{"compound": "SrCoIn intermetallic", "space_group": "Pnma", "method": "DFT-PBEsol", "elastic-constant Debye temperature T_D [K]": 221.4}
{"compound": "BaCuSi2 (barium copper silicide)", "space_group": "Cmcm", "method": "DFT-PBEsol", "elastic-constant Debye temperature T_D [K]": 349.1}
{"compound": "Ta2FeZn", "space_group": "P4/mmm", "method": "DFT (r2SCAN)", "elastic-constant Debye temperature T_D [K]": 334.4}
{"compound": "Ag3TlGa2S6", "space_group": "I-4", "method": "DFT (r2SCAN)", "elastic-constant Debye temperature T_D [K]": 216.0}
{"compound": "B4NP2As", "space_group": "Pm", "method": "PET-OMAD-S (machine-learned potential)", "elastic-constant Debye temperature T_D [K]": 900.9}
{"compound": "InGeP", "space_group": "R3m", "method": "PET-OMAD-S (machine-learned potential)", "elastic-constant Debye temperature T_D [K]": 202.9}
{"compound": "AgPd2Zn", "space_group": "P4/mmm", "system": "started as P4/mmm", "method": "PET-MAD-S 1.6 (machine-learned potential)", "elastic-constant Debye temperature T_D [K]": 273.8}
{"compound": "RuBi2", "space_group": "Fm-3m", "method": "PET-OMat-S (machine-learned potential)", "elastic-constant Debye temperature T_D [K]": 169.5}